Calculated properties

crystal  functional  remark  single-path rate of adatom descent at the step via the hopping mechanism at 25 °C [s⁻¹]  single-path rate of adatom descent at the step via the hopping mechanism at 100 °C [s⁻¹]  single-path rate of adatom descent at the step via the hopping mechanism at 250 °C [s⁻¹]  single-path rate of adatom descent at the step via the hopping mechanism at 400 °C [s⁻¹]
a single Al adatom at an A step (with a square microfacet) of Ag(111)  transition-state theory on PBEsol with r2SCAN+rVV10's prefactor  the same calculation in r2SCAN+rVV10 missed its lab check on barriers; the adatom is metastable, as it's lower once it enters or rearranges the surface  280000  7.4e+06  3.1e+08  2.4e+09